{"formula": "Ga6Al2PNAs6", "sg": "Amm2", "xc": "r²SCAN", "ρ_calc [g/cm^3]": 4.873, "mean distance to the closest neighbouring atom [angstrom]": 2.270, "cell length a [angstrom]": 7.801, "unit-cell edge length b [angstrom]": 7.748, "c-axis lattice parameter [angstrom]": 10.90, "average distance from P to its 4 nearest neighbors [angstrom]": 2.387}
{"formula": "tetragonal Au2PdSn", "sg": "#119", "case": "(100) facet, 8.2 Å thin film", "xc": "MACE-MPA-0 (machine-learned potential)", "E_surf [J/m2]": 0.75}
{"formula": "monoclinic Mg2Sn2GeO8", "sg": "#12", "xc": "GGA-PBEsol", "softest optical mode frequency at q = 0 (negative if unstable) [cm-1]": 72.80}
{"formula": "Ag2V3S6Se", "sg": "P-62m", "xc": "GGA-PBEsol", "remark": "without LO-TO splitting", "top zone-centre optical mode [cm-1]": 506}